Al2 Mg1 P2 (P63/mmc), on the lattice of MgIn2P2 by DFT-r2SCAN -> bulk modulus B_0 38 GPa
Hg2PoTe (P4/mmm), +3% uniaxial strain along [110] by DFT-PBEsol -> DOS near E_F (about ±0.2 eV) 0.580 states/eV per atom, mean magnitude of the group velocity on the Fermi surface 8.138 10⁵ m/s, uniaxial stress (tension positive) 2.238 GPa
GaBr2I (C2/m) by HSE06+D3 -> bulk modulus B_0 14 GPa
BaTiV2O8 (P-3m1) by CHGNet 0.3.0 (machine-learned potential) -> VRH shear modulus G 15.47 GPa, Young's modulus (Voigt–Reuss–Hill average) 42.25 GPa, elastic stiffness c11 99.11 GPa, elastic stiffness c12 59.08 GPa, elastic stiffness c13 29.67 GPa, elastic stiffness c33 63.04 GPa
Ba2Lu2O5 (Ima2), -0.75% biaxial strain in the (100) plane by MACE-MPA-0 (machine-learned potential) -> strain energy 0.876 meV/atom, mean in-plane stress (negative in compression) -1.038 GPa
Cl8 Pd4 Se1 Te3 (Cm) by HSE06+D3(BJ) -> calculated VBM–CBM gap 1.4 eV
CoAgInBi (Pmn21), -2.25% uniaxial strain along [100] by TM -> DOS near E_F (about ±0.2 eV) 0.615 states/eV per atom
C14H8Se2 (P21/c), at 6 GPa by HSE06+D3 -> calculated smallest valence-to-conduction band gap at the same k-point 2.844 eV
Ga3InAlN5 (R3m) by revTPSS -> electron effective mass 0.26 m_0
Lu1 N2 Y1 (P-3m1), at 4 GPa by MACE-MPA-0 (machine-learned potential) -> volume per atom 14 Å³/atom
Sr8RuRhO12 (R-3) by DFT-PBEsol -> volume per atom 15 Å³/atom
PbSrBiSbO6 (F-43m), on the lattice of BaSrBiSbO6 by DFT-PBEsol -> calculated smallest valence-to-conduction band gap at the same k-point 1.627 eV